1. CsRbSiTe₂Se [C2/m]: r²SCAN+rVV10 modulus of the rubidium nuclear quadrupole coupling e²Qq/h 8.17 MHz, max. NQR freq. (Rb) 4.26 MHz, electric field gradient (EFG) Vzz at silicon nuclei -2.78 ×10²¹ V/m², electric field gradient asymmetry η at the silicon nucleus 0.71, electric field gradient (EFG) Vzz at selenium nuclei -30.6 ×10²¹ V/m², electric field gradient asymmetry η at the selenium nucleus 0.45
2. Ca3Ag3Sb2As [P-62m]: r²SCAN modulus of the arsenic nuclear quadrupole coupling e²Qq/h 109 MHz, max. NQR freq. (As) 54.7 MHz
3. Mg₂HfZn₆ [Immm]: r²SCAN modulus of the hafnium nuclear quadrupole coupling e²Qq/h 955 MHz, max. NQR freq. (Hf) 189 MHz
4. SrPdCu₂Si [Imm2]: r²SCAN modulus of the palladium nuclear quadrupole coupling e²Qq/h 151 MHz, max. NQR freq. (Pd) 44.9 MHz, electric field gradient (EFG) Vzz at silicon nuclei -0.42 ×10²¹ V/m², electric field gradient asymmetry η at the silicon nucleus 0.97
5. RbKWS4 [P21/m]: r²SCAN+rVV10 modulus of the potassium nuclear quadrupole coupling e²Qq/h 1.92 MHz, max. NQR freq. (K) 1.10 MHz, electric field gradient (EFG) Vzz at tungsten nuclei -3.28 ×10²¹ V/m², electric field gradient asymmetry η at the tungsten nucleus 0.86
6. SrPd₄AlSn₂ [R-3m]: r²SCAN modulus of the aluminum nuclear quadrupole coupling e²Qq/h 3.13 MHz, max. NQR freq. (Al) 0.938 MHz, electric field gradient (EFG) Vzz at tin nuclei 6.96 ×10²¹ V/m², electric field gradient asymmetry η at the tin nucleus 0.00
7. Sc₃Mg₃Pt₂Au [P-62m]: r²SCAN modulus of the magnesium nuclear quadrupole coupling e²Qq/h 2.22 MHz, max. NQR freq. (Mg) 0.654 MHz
8. Na2BaThF8 [C2]: r²SCAN modulus of the thorium nuclear quadrupole coupling e²Qq/h 1909 MHz, max. NQR freq. (Th) 570 MHz
9. KVO(SO₄)₂ [P2₁2₁2₁]: r²SCAN modulus of the vanadium nuclear quadrupole coupling e²Qq/h 3.88 MHz, max. NQR freq. (V) 0.751 MHz
10. LaTiSi₃ [P6₃/mmc]: r²SCAN modulus of the titanium nuclear quadrupole coupling e²Qq/h 14.8 MHz, max. NQR freq. (Ti) 3.16 MHz, electric field gradient (EFG) Vzz at silicon nuclei 0.86 ×10²¹ V/m², electric field gradient asymmetry η at the silicon nucleus 0.16
11. C₃H₃LiMnO₆ [P2₁3]: r²SCAN+U+rVV10 modulus of the manganese nuclear quadrupole coupling e²Qq/h 13.6 MHz, max. NQR freq. (Mn) 4.08 MHz, electric field gradient (EFG) Vzz at hydrogen nuclei 2.51 ×10²¹ V/m², electric field gradient asymmetry η at the hydrogen nucleus 0.04, modulus of the hydrogen nuclear quadrupole coupling e²Qq/h 0.173 MHz, max. NQR freq. (H) 0.132 MHz
12. BaAlSn₃ [I4mm]: r²SCAN modulus of the aluminum nuclear quadrupole coupling e²Qq/h 1.48 MHz, max. NQR freq. (Al) 0.445 MHz
13. Ca2Cu3Ga4 [Fmmm]: r²SCAN modulus of the gallium nuclear quadrupole coupling e²Qq/h 24.0 MHz, max. NQR freq. (Ga) 12.0 MHz
14. CrPd₂Cu₂ [C2/m]: r²SCAN modulus of the palladium nuclear quadrupole coupling e²Qq/h 50.0 MHz, max. NQR freq. (Pd) 14.8 MHz, electric field gradient (EFG) Vzz at copper nuclei -0.73 ×10²¹ V/m², electric field gradient asymmetry η at the copper nucleus 0.63, modulus of the copper nuclear quadrupole coupling e²Qq/h 3.91 MHz, max. NQR freq. (Cu) 2.08 MHz
15. La₂CuAgAs₂O₂ [P-4m2]: r²SCAN modulus of the copper nuclear quadrupole coupling e²Qq/h 5.07 MHz, max. NQR freq. (Cu) 2.54 MHz, electric field gradient (EFG) Vzz at silver nuclei 2.23 ×10²¹ V/m², electric field gradient asymmetry η at the silver nucleus 0.00, electric field gradient (EFG) Vzz at arsenic nuclei 2.17 ×10²¹ V/m², electric field gradient asymmetry η at the arsenic nucleus 0.03
16. ZrGeF6 [Cmme]: r²SCAN+rVV10 modulus of the germanium nuclear quadrupole coupling e²Qq/h 26.1 MHz, max. NQR freq. (Ge) 4.34 MHz
17. BaLaAuSi₃ [Fmmm]: r²SCAN modulus of the lanthanum nuclear quadrupole coupling e²Qq/h 8.09 MHz, max. NQR freq. (La) 1.73 MHz
18. zircon-type HoVO₄: r²SCAN modulus of the oxygen nuclear quadrupole coupling e²Qq/h 1.20 MHz, max. NQR freq. (O) 0.330 MHz
19. V₂Fe₃Zn₂ [Cmmm]: r²SCAN modulus of the zinc nuclear quadrupole coupling e²Qq/h 5.42 MHz, max. NQR freq. (Zn) 1.63 MHz
20. Fr₂Ga₂As₂O [C2/m]: r²SCAN+rVV10 modulus of the oxygen nuclear quadrupole coupling e²Qq/h 6.88 MHz, max. NQR freq. (O) 2.05 MHz
21. Ba₃Sc₂O₅S [P4/mmm]: r²SCAN modulus of the sulfur nuclear quadrupole coupling e²Qq/h 5.88 MHz, max. NQR freq. (S) 2.94 MHz
22. Ba₂Pd₂Ga₃ [C2/m]: r²SCAN modulus of the palladium nuclear quadrupole coupling e²Qq/h 144 MHz, max. NQR freq. (Pd) 40.6 MHz
23. C₇H₁₂Cl₃CuNO [P-1]: r²SCAN+rVV10 modulus of the copper nuclear quadrupole coupling e²Qq/h 67.7 MHz, max. NQR freq. (Cu) 35.6 MHz, electric field gradient (EFG) Vzz at oxygen nuclei -13.8 ×10²¹ V/m², electric field gradient asymmetry η at the oxygen nucleus 0.58, modulus of the oxygen nuclear quadrupole coupling e²Qq/h 8.54 MHz, max. NQR freq. (O) 2.42 MHz
24. ZrFeCoGe₂ [I-4m2]: r²SCAN modulus of the germanium nuclear quadrupole coupling e²Qq/h 25.1 MHz, max. NQR freq. (Ge) 4.17 MHz
25. Mg₂PdAu₂ [C2/m]: r²SCAN modulus of the palladium nuclear quadrupole coupling e²Qq/h 99.3 MHz, max. NQR freq. (Pd) 29.8 MHz
26. C₁₀H₁₈CaCl₂N₂O₄ [P2₁/c]: r²SCAN+rVV10 modulus of the nitrogen nuclear quadrupole coupling e²Qq/h 1.06 MHz, max. NQR freq. (N) 1.04 MHz, electric field gradient (EFG) Vzz at chlorine nuclei -1.78 ×10²¹ V/m², electric field gradient asymmetry η at the chlorine nucleus 0.73, modulus of the chlorine nuclear quadrupole coupling e²Qq/h 3.51 MHz, max. NQR freq. (Cl) 1.90 MHz
27. HfV₄In [F-43m]: r²SCAN modulus of the vanadium nuclear quadrupole coupling e²Qq/h 4.08 MHz, max. NQR freq. (V) 0.873 MHz, electric field gradient (EFG) Vzz at indium nuclei -0.38 ×10²¹ V/m², electric field gradient asymmetry η at the indium nucleus 0.00, modulus of the indium nuclear quadrupole coupling e²Qq/h 7.07 MHz, max. NQR freq. (In) 1.18 MHz
28. La₂Pd₆Zn [P-3m1]: r²SCAN modulus of the palladium nuclear quadrupole coupling e²Qq/h 199 MHz, max. NQR freq. (Pd) 54.9 MHz, electric field gradient (EFG) Vzz at zinc nuclei -5.32 ×10²¹ V/m², electric field gradient asymmetry η at the zinc nucleus 0.00, modulus of the zinc nuclear quadrupole coupling e²Qq/h 15.7 MHz, max. NQR freq. (Zn) 4.71 MHz
29. C₁₁H₇ClFN₃O [Cc]: r²SCAN+rVV10 modulus of the chlorine nuclear quadrupole coupling e²Qq/h 68.8 MHz, max. NQR freq. (Cl) 34.4 MHz, electric field gradient (EFG) Vzz at fluorine nuclei 27.5 ×10²¹ V/m², electric field gradient asymmetry η at the fluorine nucleus 0.16
30. WRhPd [Cmcm]: r²SCAN modulus of the palladium nuclear quadrupole coupling e²Qq/h 67.8 MHz, max. NQR freq. (Pd) 19.3 MHz
31. SrRu₄Ge₆ [I-42m]: r²SCAN modulus of the ruthenium nuclear quadrupole coupling e²Qq/h 65.0 MHz, max. NQR freq. (Ru) 18.6 MHz
32. Ca₈LaPd₆ [R-3]: r²SCAN modulus of the palladium nuclear quadrupole coupling e²Qq/h 112 MHz, max. NQR freq. (Pd) 32.2 MHz